Calculated properties

α-cristobalite SiO2(101) with 4.9 single silanols per nm², etch step (*O)SiF3 + HF(g) + HF(g) → *OH + HF(g) + SiF4(g) (HF breaking the last Si-O back bond, with a second HF as the proton's relay; once the site has reacted with 2 HF), 1.63 nm² cell by rev-vdW-DF2//r²SCAN+rVV10 (remark: not checked against measurements) -> co-adsorption energy of both molecules before reaction (negative if bound) -1.26 eV, reaction energy (from the separated reactants to the separated products) -0.15 eV, reaction energy (from the separated reactants to the separated products, at the best site found) -0.22 eV, reaction energy (from the separated reactants to the adsorbed products, before desorption) -0.94 eV, desorption energy of both gaseous products 0.79 eV